Computed values

We ran r2SCAN with HSE06 band edges on ZrSi2 on diamond(001) (remark: this method failed its lab check) and found that its electron barrier is 3.57 eV and its hole barrier is 1.72 eV. When Ti₂Pd/BP(110) is calculated with r2SCAN with HSE06 band edges (remark: this method failed its lab check), the electron barrier is 1.39 eV and the hole barrier is 0.56 eV. When CoAl/4H-SiC(000-1) is calculated with r2SCAN with HSE06 band edges (remark: this method failed its lab check), the electron barrier is 1.07 eV and the hole barrier is 2.07 eV. When the SmRh(100)/TiP₂S₆(110) contact is calculated with r2SCAN+rVV10 with HSE06 band edges (remark: this method failed a lab check: a barrier's change between two metals on one substrate; 4f levels left out), the electron barrier is 0.47 eV and the hole barrier is 1.85 eV. We ran r2SCAN with hybrid band edges on amorphous B0.6Si0.4O1.46N0.16 on 4H-SiC (remark: a learned potential made the glass; this method failed a lab check: barrier for electrons) and found that its electron barrier is 3.603 eV. We ran r2SCAN with hybrid band edges on an a-Zn₀.₇Ti₀.₃O₁.₁₁N₀.₁₂/ML MoTe₂ stack (remark: a learned potential made the glass; this method failed its lab check) and found that its electron barrier is 0.998 eV and its hole barrier is 1.577 eV. We ran r2SCAN with hybrid band edges on an a-BO₁.₂₉N₀.₁₄/ML MoSe₂ stack (remark: a learned potential made the glass; this method failed its lab check) and found that its electron barrier is 2.998 eV and its hole barrier is 4.526 eV. We ran r2SCAN+rVV10 with HSE06 band edges on Im-3m Cs(100) on P4/nmm PrOI(001) (remark: this method failed a lab check: a barrier's change between two metals on one substrate; 4f levels left out) and found that its electron barrier is 0.29 eV and its hole barrier is 4.03 eV.